Calculated properties

At the r²SCAN level, monoclinic Gd5Ru2O12 (gadolinium ruthenium oxide) (#12) shows a volume of 13.6 Å³/atom. According to r²SCAN, the (110) facet of tetragonal intermetallic TaNbMn4Sn2 (#123) has a surface energy of 1.56 J/m2. According to r2SCAN+U, GdCuO3 (R-3c) has a largest altermagnetic splitting of 0.14 eV, a mean altermagnetic splitting of 0.023 eV and a lead of the best altermagnetic order over the best other of 1.0 meV per magnetic atom. According to r²SCAN, tetragonal La2YFe4Rh2Si6 (#139) has a density of 6.36 g/cm³, a cohesive energy of 5.35 eV/atom and a states at Fermi level of 0.392 per eV per atom.